LDA run on orthorhombic Au2GeSe3 [Imm2] finished: energy of formation = -0.01 eV per atom
PET-OMat-S (machine-learned potential) run on MgCd5S4Se2 [Cm] finished: energy of formation = -0.75 eV per atom